First-principles data

According to SCAN+rVV10, a neutral Mg monovacancy (V_Mg) (site 2 of 3) in Ta3Mg5N8 (R-3m) (32-atom cell, from the pure elements) (remark: doubtful: it includes the strain energy of another functional's geometry) has a ΔEf of 3.00 eV. At the r2SCAN level, a neutral Y-on-Ga antisite defect (Y_Ga) in AlGa2YN4 (Pmm2) (32-atom cell, from the pure elements) shows a ΔEf of -1.65 eV. According to r2SCAN, a neutral In monovacancy (V_In) (site 2 of 3) in In6Pd (P4/mmm) (28-atom cell, Pd-rich) (remark: doubtful) has a ΔEf of 0.17 eV. At the r2SCAN-L level, a neutral Pd monovacancy (V_Pd) (site 4 of 5) in SnPd14Zr (P4/mmm) (32-atom cell, from the pure elements) (remark: doubtful: it includes the strain energy of another functional's geometry) shows a ΔEf of 0.86 eV. At the r2SCAN level, neutral interstitial O (O_i) in Co9B2Ge4 (I-42m) (30-atom cell, from the pure elements) shows a ΔEf of 0.65 eV. At the r2SCAN level, a neutral Mg-on-Zn antisite (site 2 of 3) in MgCd2Zn3S6 (P3m1) (48-atom cell, from the pure elements) shows a ΔEf of -1.35 eV. At the r2SCAN+rVV10 level, a neutral Zr monovacancy (V_Zr) in SnZnAgZr (Pmmm) (32-atom cell, from the pure elements) shows a ΔEf of 2.46 eV. At the LDA level, a neutral Cl monovacancy (V_Cl) in BiMnCsCl6 (P312) (27-atom cell, from the pure elements) (remark: doubtful: it includes the strain energy of another functional's geometry) shows a ΔEf of 3.10 eV.